{"compound": "In-Ga-Zn oxide (amorphous, 1:2:1 metal atomic ratio)", "system": "O atom (bonded to 1 In, 1 Ga and 1 Zn; to 1 In, 1 Ga and 2 Zn without the defect; 3.39 Å from the defect) at interstitial H (charge +1; as a hydroxyl; nearest metals Zn at 2.4 Å, In at 2.6 Å, In at 2.6 Å, Ga at 2.9 Å and Ga at 3.0 Å)", "method": "DFT (r2SCAN)", "remark": "such values missed their lab check; a learned potential made the glass", "¹⁷O NMR quadrupolar coupling parameter C_Q [MHz]": 5.25, "η_Q": 0.05}
{"compound": "reaction Al(N(CH3)2)2* → Al(N(CH3)2)* + N(CH3)2* on Al-terminated θ-CuAl2(001) precovered with 13.7 O per nm²", "system": "supercell area of 1.46 nm²", "method": "rev-vdW-DF2", "remark": "this method missed its lab check on clean surfaces' barriers; the layer has a lower arrangement that the search missed; the saddle has no imaginary mode on a rigid slab; the surface itself rearranges; the layer rearranges into a lower form than its reference; may include a further rebuilding of the surface", "transition-state destabilization relative to the clean surface, both energies referenced to the gas (positive = less stable) [eV]": -1.50}